Calculations on a nickel substitutional on lanthanum (NiLa) in hexagonal lanthana (charge +1, spin 2, about Cs symmetry, nucleus: O with 1 Ni at 1.87 Å and 3 La at 2.52 to 2.62 Å, 1.87 Å from the atom with the most spin) with r²SCAN on HSE06 geometries (remark: a lower, rearranged state exists) yield an oxygen-17 quadrupole coupling constant (QCC) of -3.58 MHz and an atomic spin population (Voronoi partitioning) of 0.264 electrons.
Calculations on a titanium substitutional on hafnium (TiHf) in hafnon (hafnium silicate) (charge -1, spin 1/2, about D2d symmetry, nucleus: O with 1 Si at 1.62 Å and 2 Hf at 2.12 to 2.25 Å, 4.05 Å from the atom with the most spin, mean of 8 alike) with HSE06 hybrid DFT (remark: the sign means little, as η is near 1) yield an oxygen-17 quadrupole coupling constant (QCC) of -2.84 MHz and an asymmetry parameter η of 0.93.
Calculations on the tin–aluminum complex (SnHf–AlHf) in m-hafnia (charge 0, spin 1/2, about C1 symmetry, nucleus: O with 1 Sn at 2.04 Å and 2 Hf at 2.07 to 2.17 Å, 2.77 Å from the atom with the most spin) with r²SCAN on HSE06 geometries (remark: a lower, rearranged state exists) yield an oxygen-17 quadrupole coupling constant (QCC) of -3.68 MHz and an atomic spin population (Voronoi partitioning) of 0.045 electrons.
Calculations on the gallium–carbon complex (GaAl–CAl) in alpha-aluminum oxide in R-3c (charge +3, spin 1, about C1 symmetry, nucleus: O with 4 Al at 1.89 to 2.05 Å, 4.49 Å from the atom with the most spin) with r²SCAN on HSE06 geometries yield an oxygen-17 quadrupole coupling constant (QCC) of -2.29 MHz and an atomic spin population (Voronoi partitioning) of 0.239 electrons.